{"formula": "the reactant complex of the gas-phase ligand exchange NiCl2 + GeH4 → NiHCl + GeH3Cl", "case": "triplet", "xc": "ωB97X-D3(BJ)", "Ge-Cl bond distance (bond that forms during the reaction) [Å]": 3.62, "germanium-chlorine bond order from Mayer analysis for the bond that the reaction forms": 0.00}
{"formula": "tantalum nitride (TaN)", "sg": "P-6m2", "case": "free-standing 1.3 nm thick (0001) film, conduction along [11-20] at 300 K, ordered array of 6.7 chlorine adatoms per nm² on the upper face of 9 atomic layers ending in tantalum on both sides", "xc": "RPBE on rescaled r2SCAN geometries", "remark": "not checked against measurements; a slightly lower magnetic state may exist; the adsorbed atoms are so close that they probably repel and overlap; for the clean film: functionals differ widely on its moments", "ballistic conductance normalized to the clean-film value in the same crystallographic direction": 0.547}
{"formula": "amorphous Ga-Zn oxide (Ga:Zn = 5:1)", "case": "O atom (bonded to 3 Ga; 2.59 Å from the defect) at interstitial H (charge -1; as H on metal; nearest metals Ga at 1.7 Å, Zn at 1.7 Å, Ga at 3.0 Å, Ga at 3.1 Å and Ga at 3.2 Å)", "xc": "r²SCAN", "remark": "such values missed their lab check; a learned potential made the glass; usually not the lowest form at this charge; includes a lasting rearrangement of the glass", "oxygen-17 quadrupolar coupling C_Q [MHz]": -2.95, "EFG asymmetry parameter η": 0.58}
{"formula": "gaseous NbI", "case": "name: niobium monoiodide", "xc": "G0W0@ωB97X-D3(BJ)//ωB97X-D3(BJ)", "remark": "not checked against measurements", "electron binding energy of occupied level 7, numbered downward from the highest with degenerate levels taken together [eV]": 10.2, "electron binding energy of occupied level 8, numbered downward from the highest with degenerate levels taken together [eV]": 10.5, "electron binding energy of occupied level 9, numbered downward from the highest with degenerate levels taken together [eV]": 20.0, "electron binding energy of occupied level 10, numbered downward from the highest with degenerate levels taken together [eV]": 37.6, "electron binding energy of occupied level 11, numbered downward from the highest with degenerate levels taken together [eV]": 38.8}
{"formula": "the reactant complex of the gas-phase abstraction Ga(C2H5)3 + O → Ga(C2H4)(C2H5)2 + OH", "case": "triplet", "xc": "ωB97X-D3(BJ)", "C–H distance (bond broken in the reaction) [Å]": 1.10, "C-H Mayer bond order (bond broken by the reaction)": 0.96, "O-H bond distance (bond that forms during the reaction) [Å]": 2.92, "oxygen-hydrogen bond order from Mayer analysis for the bond that the reaction forms": 0.00}
{"formula": "diffusive transport of silicon along the Σ3[1-10](111) symmetric tilt GB in copper (fcc)", "xc": "RPBE", "remark": "the same calculation in r2SCAN missed its lab check", "segregation energy referenced to the solute's lowest-energy site in bulk Cu (negative values favor segregation) [eV]": -0.01}
{"formula": "reaction Ti(CH3CH(CH3)O)* → TiO* + CH3CHCH3* on N/Ti-terminated TiN(100)", "xc": "optB88-vdW//rev-vdW-DF2", "remark": "the same calculation in rev-vdW-DF2 missed its lab check", "activation energy from the adsorbed reactant [eV]": 0.82}
{"formula": "Os-Al compound OsAl", "sg": "Pm-3m", "case": "interstitial P (P_{i}) diffusion, highest-energy transition state of 3D migration, P with 3 Al and 6 Os neighbors, host Al off-site", "xc": "r²SCAN", "remark": "rough, from a coarse k-mesh", "Ω_rel [Å3]": 19.5}
{"formula": "molybdenum nitride (MoN)", "sg": "Pnma", "case": "Ir diffusion by exchange with a vacancy, on the Mo site, paired with a V_Mo, axes b < c < a", "xc": "RPBE on r2SCAN geometries", "remark": "not checked against measurements; the perfect host can distort, which makes this less sure", "impurity–vacancy binding energy (positive if attractive) [eV]": 0.60}
{"formula": "a-Al2O3 (7.2 OH/nm²)", "case": "surface O atom (bonded to H and Al, and to Zr of the adsorbate; 0.2 Å above the adsorbate-free surface's top heavy atom) beside reacted Zr(NMe2)4 (turned into C8H25N4Zr (with H from the slab, on O)), 0.45 nm⁻² coverage", "xc": "r2SCAN on r2SCAN+rVV10 geometries", "remark": "one small patch, and a learned potential made the glass; the surface is metastable, as it has a lower form; other products may be lower", "Bader atomic charge q(O) in the electronic ground state [e]": -1.44, "Bader charge of O with the core hole (hole charge included) [e]": -0.89}
{"formula": "SrTiO3 in the perovskite structure with 1 Bi and 1 Sc substituting for Sr and Ti, respectively, per 8 f.u.", "case": "one quasi-random cell, stress-free, space group R3", "xc": "GGA-PBEsol", "remark": "not checked against measurements", "lowest non-acoustic phonon frequency at the gamma point (40-atom cell, LO-TO splitting omitted) [cm-1]": 51, "maximum zone-center optical frequency ω_max for the 40-atom cell excluding LO-TO splitting [cm-1]": 802}
{"formula": "gas-phase ligand transfer Ru(CH2CHCH2)2(1,5-cod) + AlCl3 → Ru(CH2CHCH2)(1,5-cod)Cl + Al(CH2CHCH2)Cl2", "case": "cod: 1,5-cyclooctadiene", "xc": "ωB97M-V//ωB97X-D3(BJ)", "Eckart tunneling correction factor for the highest transition state at 100 °C": 1, "Eckart tunneling correction factor for the highest transition state at 200 °C": 1, "Eckart tunneling correction factor for the highest transition state at 300 °C": 1, "Eckart tunneling correction factor for the highest transition state at 400 °C": 1}
{"formula": "aqueous cleavage of the Ge-S bond of Ge(OH)3-SGeH3 (a cluster model of sulfur-passivated germanium) by HF", "case": "with 3 extra explicit water molecules and 1 M etchant, via an associative route", "xc": "ωB97M-V/C-PCM//B3LYP-D4", "remark": "this method missed its lab check; the change with temperature is unreliable", "common logarithm of the transition-state theory (TST) rate per bond per second in 1 molar etchant at 80 °C": 1.9}
{"formula": "individual gold atom adsorbed on the (111) surface of platinum under an equibiaxial compressive strain of 3%", "xc": "r2SCAN+rVV10", "remark": "the program warned about an electronic state", "hcp-hollow energy minus fcc-hollow energy [eV]": 0.078}
{"formula": "Ge", "case": "Bi_{Ge}–P_{Ge}, at the measured lattice, charge +1, spin 1/2, about Cs symmetry, nucleus: Ge with 4 Ge at 2.44 to 2.45 Å, 5.95 Å from the atom with the most spin, mean of 2 alike", "xc": "DD-PBE0 on HSE06 geometries", "remark": "this charge is never the stable one; the isotropic part lacks core polarization", "a_iso(⁷³Ge) [MHz]": -14.5, "uniaxial part (A∥ − A_iso)/2 of the Ge-73 hyperfine tensor [MHz]": -0.34}
{"formula": "LiF(100) surface", "case": "ligand transfer F* + HI → I* + HF, which hands I to a top Li atom (originally bonded to 5 F), simulation cell with a 1.18 nm² cross-section parallel to the surface", "xc": "r2SCAN+rVV10", "remark": "the ligand ends on another atom", "zero-point contribution to the reaction energy with reactants and products both at infinite separation [eV]": 0.07}
{"formula": "glassy SiO_x at x = 1.5 (Si44O66 structural model)", "case": "one NH3 molecule, at one cell's bottleneck, in a ring of 8 Si and 7 O atoms, centred 1.72 Å from the nearest atom of the undisturbed glass, closest contact H to O 1.90 Å, at the transition state", "xc": "r2SCAN+rVV10", "remark": "the glass is a bond-switching model; for the intact gas, which may also react with the glass", "7th highest harmonic eigenfrequency of the guest with the glass immobilised [cm-1]": 870, "8th highest harmonic eigenfrequency of the guest with the glass immobilised [cm-1]": 700, "9th highest harmonic eigenfrequency of the guest with the glass immobilised [cm-1]": 410, "10th highest harmonic eigenfrequency of the guest with the glass immobilised [cm-1]": 360, "11th highest harmonic eigenfrequency of the guest with the glass immobilised [cm-1]": 160}
{"formula": "NiAl (CsCl prototype), Σ5 (210)[001] symmetric tilt GB, Mn on Ni site", "case": "substituted for the most compressed Ni atom, one solute atom per 0.73 nm² of grain boundary", "xc": "r²SCAN", "remark": "not checked against measurements", "solute binding energy relative to a substitutional site in bulk NiAl, negative if bound [eV]": -0.32}
{"formula": "SiON wet-etch step in which H3PO4 cleaves the Si-O bond of the model cluster SiF3-OSi(NH2)3 in water", "case": "with 3 extra explicit water molecules and 1 M etchant, via an associative route", "xc": "LC-ωPBE-D3(BJ)/SMD//B3LYP-D4", "remark": "this method missed its lab check", "TS4 Gibbs energy ΔG referenced to the separate reactants at 25 °C (transfer of hydrogen) [kJ mol⁻¹]": -19.6, "G_rel of the 4th intermediate (adduct, 25 °C, separated reactants as reference) [kJ mol⁻¹]": -22.8, "ΔG(TS5, Si-O breaking) at 25 °C relative to separated reactants [kJ mol⁻¹]": -12.7, "relative Gibbs energy of the post-reaction complex (25 °C, separated reactants as zero) [kJ mol⁻¹]": -32.9}
{"formula": "hafnon (HfSiO4)", "case": "Al_{Si}–La_{Hf}, charge -1, spin 1/2, about C1 symmetry, nucleus: Al with 4 O at 1.69 to 1.75 Å, part of the defect, 1.75 Å from the atom with the most spin", "xc": "r2SCAN on HSE06 geometries", "²⁷Al quadrupolar coupling constant [MHz]": -10.9, "atomic spin population (Voronoi partitioning) [electrons]": -0.009}
{"formula": "reaction of adsorbed MoF5 with adsorbed SiI3 to adsorbed MoF4 and adsorbed SiFI3 on Mo/Si-terminated tetragonal MoSi2(110)", "xc": "RPBE//rev-vdW-DF2", "remark": "only an estimate, as no saddle converged; further bonds break past the saddle", "ETS − EIS, with the reactants adsorbed separately as the initial state [eV]": 0.96}
{"formula": "5-atom Bi nanocluster on β-Si3N4(10-10) whose surface holds 4.5 NH2 and 4.5 NH per nm²", "case": "lowest-lying isomer found, unreacted with the support", "xc": "GGA-PBEsol", "remark": "the same calculation in r2SCAN+rVV10 missed its lab check", "cluster binding energy per atom vs. separated adatoms on the surface (positive = bound) [eV]": 2.17, "detachment energy of one atom to an isolated adatom [eV]": 1.53, "Eb = (E_slab + n E_atom − E_cluster/slab)/n [eV]": 2.32, "dissociation energy into adsorbed 3-atom and 2-atom clusters [eV]": 1.58}
{"formula": "non-crystalline InGaZnO4", "case": "O atom (bonded to 2 Ga and 1 Zn; 3.40 Å from the defect) at an O vacancy holding one H (charge -1; as H on metal; the missing O was bonded to 1 In and 2 Ga; nearest metals Ga at 1.7 Å, Ga at 1.8 Å, In at 2.4 Å, Zn at 2.8 Å and Zn at 3.2 Å)", "xc": "r²SCAN", "remark": "such values missed their lab check; a learned potential made the glass; metals trap two of the electrons, and in HSE06 such forms are almost never as stable as charge +1", "oxygen-17 quadrupolar coupling C_Q [MHz]": 4.37, "EFG asymmetry parameter η": 0.22}
{"formula": "cubic Sc2O3", "sg": "Ia-3", "case": "Zr on Sc's site next to a vacancy of Sc, charge -2, on the Sc site with 6 O at 2.12 Å and the Sc site with 6 O at 2.08 to 2.16 Å, atom: O with 3 Sc at 1.97 to 2.08 Å, 2.4 Å from the defect", "xc": "PBEsol ΔSCF on r2SCAN geometries", "remark": "such values missed their lab check", "O 1s core-level shift relative to the perfect crystal [eV]": -1.13}
{"formula": "substitutional W on an Ga site near the amorphous Al2O3/amorphous InGaZnO4 interface", "case": "interface 2, depth 0.6 Å into a-InGaZnO4, 5 oxygen neighbors", "xc": "HISS", "remark": "one site in one model; the glass itself may hold the carrier; not converged with the cell's size; an unsure charge correction", "(+3/+2) charge transition level above the VBM of amorphous InGaZnO4 [eV]": 3.35}
{"formula": "aluminum nitride (AlN)", "case": "Ti_{Al}, charge 0, spin 1/2, about Cs symmetry, nucleus: Al with 4 N at 1.88 to 1.90 Å, 3.16 Å from the atom with the most spin, mean of 2 alike", "xc": "DD-PBE0 on HSE06 geometries", "remark": "the isotropic part lacks core polarization", "a_iso(²⁷Al) [MHz]": 8.72, "²⁷Al dipolar hyperfine coupling b (A∥ = a_iso + 2b) [MHz]": 0.92}
{"formula": "amorphous In-Ga-Zn-O (In:Ga:Zn = 2:1:1)", "case": "O atom (neighbours Ga at 1.82 Å (which has 4 O), Zn at 2.08 Å (4 O), Zn at 2.09 Å (4 O), In at 2.26 Å (4 O); 2.1 Å from the defect) at an O vacancy (charge 0; the missing O was bonded to 1 In and 2 Ga; nearest metals In at 1.6 Å, Ga at 1.7 Å, Ga at 2.2 Å, Zn at 3.4 Å and Zn at 3.5 Å), 1 eV line broadening, absolute energy scale set by the measured peak of ZnO", "xc": "r2SCAN with half a core hole", "remark": "such values missed their lab check; a learned potential made the glass", "O K-edge absorption threshold (taken at a cross-section of 0.25 Mb) [eV]": 531.87, "centre of gravity of the oxygen K-edge X-ray absorption spectrum over 528–548 eV [eV]": 538.95, "photon energy of the 1st of 4 absorption maxima at the oxygen K edge [eV]": 534.0, "O K-edge absorption peak energy (2nd of 4 peaks) [eV]": 538.0, "energy position of peak 3 of 4 in the O K-edge absorption spectrum [eV]": 542.3, "photon energy of the 4th of 4 absorption maxima at the oxygen K edge [eV]": 546.4}
{"formula": "amorphous In-Ga-Zn-O (In:Ga:Zn = 2:3:1)", "case": "O atom (bonded to 1 In and 2 Ga; 2.88 Å from the defect) at an O vacancy (charge 0; the missing O was bonded to 2 Ga and 1 Zn; nearest metals Ga at 1.6 Å, Ga at 1.7 Å, Zn at 2.7 Å, Ga at 3.4 Å and Zn at 3.5 Å)", "xc": "HSE06 on r2SCAN geometries", "remark": "such values missed their lab check; a learned potential made the glass", "oxygen-17 quadrupolar coupling C_Q [MHz]": 3.76}
{"formula": "Co_4 cluster on the clean α-MoO3(010) surface", "case": "lowest-lying isomer found, unreacted with the support", "xc": "HSE06+D3(BJ)//r2SCAN+rVV10", "remark": "the same calculation in r2SCAN+rVV10 missed its lab check; an atom lies within the surface; may include a change of the surface itself; includes the cost of raising sunken adatoms to the surface; the program warned about an electronic state", "cluster binding energy per atom vs. separated adatoms on the surface (positive = bound) [eV]": -0.62}
{"formula": "ferroelectric orthorhombic HfO2 (space group Pca21) with 1.56% of the anion sites occupied by N and 1.56% by H", "case": "zero stress, Hf32O62NH supercell, homogeneous switching with the polar and spacer layers exchanging roles", "xc": "r2SCAN+rVV10", "remark": "another path to the same state is lower", "V‡ per cation site [Å3]": 35.20, "calculated E_gap (at the transition state) [eV]": 4.28}
{"formula": "monoclinic ZrO2", "case": "Pd_{Zr}, charge -1, spin 1/2, about C1 symmetry, nucleus: O with 3 Zr at 2.15 to 2.36 Å and 1 Pd at 2.19 Å, 2.19 Å from the atom with the most spin", "xc": "r2SCAN on HSE06 geometries", "¹⁷O quadrupole coupling constant [MHz]": -3.39, "atomic spin population (Voronoi partitioning) [electrons]": 0.011}
{"formula": "MFM capacitor at 0 V (ferroelectric: tetragonal P4mm PbZr0.5Ti0.5O3 (001), both electrodes: Pd (001))", "case": "17-cation-layer film ending in PbO, ordered cation arrangement, fcc Pd coherently strained to the film, monodomain", "xc": "r2SCAN+rVV10", "remark": "not checked against measurements", "average out-of-plane polar off-centering of cations relative to anions in the bulk [Å]": 0.42}